Simulation summary

formula & symmetry & theory & remark & energy of formation [eV/atom] \\
\hline
Co3Ga2Al2 & R-3m & LDA & doubtful: it includes the strain energy of another functional's geometry & -0.48 \\